{"compound": "Fm-3m Al(100) on I4/mcm Ta2B(001)", "method": "r²SCAN+rVV10", "work of separation [J/m²]": 3.96, "shortest film–substrate distance [Å]": 2.70, "work function difference (Al minus Ta2B) [eV]": -0.671}
{"compound": "P-4m2 AlInAs2(112) [zincblende (110)] on Ia-3 Dy2O3(110)", "method": "r²SCAN+rVV10 with HSE06 band edges", "remark": "4f levels left out", "Ev(AlInAs2) - Ev(Dy2O3) [eV]": 2.58, "Ec(AlInAs2) - Ec(Dy2O3) [eV]": -1.51}
{"compound": "Pmc21 ScAlN2(010) [wurtzite (10-10)] on F-43m InP(110)", "method": "r²SCAN+rVV10", "work of separation [J/m²]": 1.24, "shortest film–substrate distance [Å]": 1.76, "dipole-induced potential shift at the interface [eV]": -2.68}
{"compound": "tetragonal Pd4S (110) on a Mn5Si3-type Ti5Si3 (10-11) substrate, fit 3", "method": "r²SCAN+rVV10", "work of separation [J/m²]": 4.60, "shortest film–substrate distance [Å]": 2.33, "work function difference (Pd4S minus Ti5Si3) [eV]": 1.33}
{"compound": "ZrNI on Mo0.75W0.25S2", "method": "r²SCAN+rVV10 with HSE06 band edges", "Ec(ZrNI) - Ec(Mo0.75W0.25S2) [eV]": -0.153}
{"compound": "Ta (110) bonded to YF3 (111) (β-YF3 type)", "method": "r²SCAN+rVV10", "interfacial spacing d [Å]": 2.11}
{"compound": "rubidium lanthanum sulfide RbLaS2", "space_group": "R-3m, no. 166", "method": "r²SCAN+rVV10", "magnetic moment per atom [μ_B/atom]": 0.00}
{"compound": "In0.125Ga0.875As0.8125Sb0.1875/In0.6875Al0.3125P on InP(001)", "method": "HSE06+SOC", "Ec(In0.6875Al0.3125P) - Ec(In0.125Ga0.875As0.8125Sb0.1875) [eV]": 0.545, "Ev(In0.125Ga0.875As0.8125Sb0.1875) - Ev(In0.6875Al0.3125P) [eV]": 0.705, "calculated Eg(In0.125Ga0.875As0.8125Sb0.1875) [eV]": 0.585, "calculated Eg(In0.6875Al0.3125P) [eV]": 1.83}
{"compound": "P4/mmm TiAlN2(001) [rock salt (100)] on P21/c As2Se3(010), fit 2", "method": "r²SCAN+rVV10 with HSE06 band edges", "remark": "this method failed a lab check: a barrier's change between two metals on one substrate", "n-type Schottky barrier height [eV]": 0.901, "p-type Schottky barrier height [eV]": 1.06}
{"compound": "layered hexagonal MgMoN2 (0001)/orthorhombic RuSb2 (010)", "method": "r²SCAN+rVV10 with HSE06 band edges", "Ev(MgMoN2) - Ev(RuSb2) [eV]": 0.704, "Ec(MgMoN2) - Ec(RuSb2) [eV]": 1.46}
{"compound": "Fm-3m Ag(100) on I-4 ZnGa2Te4(100)", "method": "r²SCAN+rVV10", "remark": "this method failed a lab check: work of separation", "work of separation [J/m²]": 0.817}
{"compound": "rhombohedral BiI3 (01-12)/monoclinic ZrSe3 (001)", "method": "r²SCAN+rVV10 with HSE06 band edges", "Ev(BiI3) - Ev(ZrSe3) [eV]": -0.698, "Ec(BiI3) - Ec(ZrSe3) [eV]": 0.357}
{"compound": "MgCu2-type YPt2 (111) on top of monoclinic Nb2O5 (100)", "method": "r²SCAN+rVV10 with HSE06 band edges", "remark": "this method failed a lab check: a barrier's change between two metals on one substrate", "n-type Schottky barrier height [eV]": 0.216, "p-type Schottky barrier height [eV]": 3.89}
{"compound": "iron cobalt germanide FeCo2Ge3", "space_group": "Cmmm, no. 65", "method": "DFT (r2SCAN)", "magnetic moment per atom [μ_B/atom]": 0.00}
{"compound": "a-Y0.7Mg0.3O1.35/4H-SiC", "method": "r²SCAN with hybrid band edges", "remark": "a learned potential made the glass", "valence band offset (barrier for holes) [eV]": 2.59}
{"compound": "orthorhombic Zr2Se (010) on a hexagonal Ho (10-11) substrate, fit 3", "method": "r²SCAN+rVV10", "work of separation [J/m²]": 2.47, "shortest film–substrate distance [Å]": 2.72, "work function difference (Zr2Se minus Ho) [eV]": 0.457}
{"compound": "tetragonal TiAl3 (112) on top of cubic La2Hf2O7 (110)", "method": "r²SCAN+rVV10 with HSE06 band edges", "remark": "this method failed a lab check: a barrier's change between two metals on one substrate", "n-type Schottky barrier height [eV]": 2.06, "p-type Schottky barrier height [eV]": 3.85}
{"compound": "Pmmn RuB2(100) on P6/mmm MgB2(0001)", "method": "r²SCAN+rVV10", "work of separation [J/m²]": 4.32, "shortest film–substrate distance [Å]": 1.67, "work function difference (RuB2 minus MgB2) [eV]": -0.518}
{"compound": "antiferroelectric PbZrO3 (001) on a cubic Ge (110) substrate", "method": "r²SCAN+rVV10", "work of separation [J/m²]": 0.921, "shortest film–substrate distance [Å]": 1.88, "dipole-induced potential shift at the interface [eV]": -1.43}
{"compound": "amorphous SiO2/HfO2 with an oxide layer of 75% Ga and 25% Zr", "method": "DFT (r2SCAN)", "remark": "a learned potential made the glass", "Vt shift [V]": 0.107, "added thickness [Å]": 2.22, "E_form per cation w.r.t. crystalline oxide [eV]": 0.355}
{"compound": "monoclinic Bi2Se3O10 (100)/orthorhombic SrNb6O16 (010)", "method": "r²SCAN+rVV10 with HSE06 band edges", "Ev(Bi2Se3O10) - Ev(SrNb6O16) [eV]": -1.20, "Ec(Bi2Se3O10) - Ec(SrNb6O16) [eV]": 0.346}
{"compound": "HfSe3/PtS2 van der Waals heterostructure", "method": "r²SCAN+rVV10 with HSE06 band edges", "Ec(HfSe3) - Ec(PtS2) [eV]": -0.426}
{"compound": "In0.9375Al0.0625As/In0.625Al0.375As0.3125P0.6875 on InP(001)", "method": "HSE06+SOC", "Ec(In0.625Al0.375As0.3125P0.6875) - Ec(In0.9375Al0.0625As) [eV]": 0.725, "Ev(In0.9375Al0.0625As) - Ev(In0.625Al0.375As0.3125P0.6875) [eV]": 0.495, "calculated Eg(In0.9375Al0.0625As) [eV]": 0.465, "calculated Eg(In0.625Al0.375As0.3125P0.6875) [eV]": 1.69}
{"compound": "junction between SrZrO3 and SrZrxSn1−xO3 (x = 0.75), strained to LaLuO3 (001)", "method": "a dielectric-dependent hybrid+SOC", "remark": "this method failed a lab check: barrier for electrons", "Ec(SrZr0.75Sn0.25O3) - Ec(SrZrO3) [eV]": 0.140}